a-InGaZnO4 (low density, 5.24 g/cc), O atom (bonded to 1 In and 2 Zn; 3.84 Å from the defect) at an O vacancy (charge 0; the missing O was bonded to 1 In, 1 Ga and 1 Zn; nearest metals Ga at 1.5 Å, In at 1.9 Å, Zn at 3.0 Å, Zn at 3.4 Å and Zn at 3.7 Å)
functional: HSE06 on r2SCAN geometries
remark: such values missed their lab check; a learned potential made the glass
electric quadrupole coupling constant C_Q of the O-17 nucleus: 5.52 MHz